First-principles data

vanadium disilicide in P3_212, #153, substitutional Zn impurity at the Si site, substitution level 1/18 by BEEF-vdW => mean density of states in a window of roughly ±0.4 eV centred on EF 0.473 states/eV per atom
ZnTiF6 in Fm-3m, neutral Zn vacancy, 32-atom cell by DFT-r2SCAN (remark: doubtful: a reported test of magnetic order or of stability may not show what is said of it) => mean outward relaxation of the nearest neighbours around the defect 0.034 Å, maximum displacement of a host atom from its unrelaxed position 0.034 Å